First-principles data

GaAlSb2 (Cm), (010) surface, 6.6 Å film | HSE06@PBE | computed min. direct gap: 0.879 eV
Ag₄BrClI₂ (I4mm), ultrathin sheet, layer number N = 1 | rVV10 (remark: doubtful) | ionization energy: 6.41 eV
osbornite (TiN) | PET-OMAD-S (machine-learned potential) | formation energy: -1.97 eV per atom [expt.: formation enthalpy = -338 kJ/mol, or -1.75 eV/atom (rock-salt (B1), 293 K)]
2H-VS2 (P63/mmc) | rev-vdW-DF2 | N(E) within ~0.2 eV of EF: 0.570 states/eV per atom | near-EF spin polarization: -29.65 % | largest single-site spin moment (m_max): 0.671 Bohr magnetons
InAlCO (P3m1) | DFT-PBEsol (remark: doubtful) | N(E) within ~0.4 eV of EF: 0.113 states/eV per atom
Y₂Sc₄AlGaN₈ (P1) | DFT-PBEsol | directional harmonic mean hole mass ⟨1/mh*⟩⁻¹: 0.500 m0 | formation energy referenced to the Cm phases of YSc₂AlN₄ and YSc₂GaN₄: 0.836 meV/atom
rhombohedral graphite (C) (R3̄m), ultrathin sheet, N = 5 layers | DFT (LDA) (remark: doubtful) | energy of cleavage: 0.18 J m⁻²
HfZr₂TiO₈ (C222) | DFT-PBE | lattice parameter a: 5.601 angstrom | unit-cell edge length b: 10.51 angstrom | unit-cell parameter c: 5.607 angstrom | calculated density: 5.402 g/cm^3 | mean NN distance: 2.024 angstrom | mean Zr–neighbor distance (6 nearest neighbors): 2.101 angstrom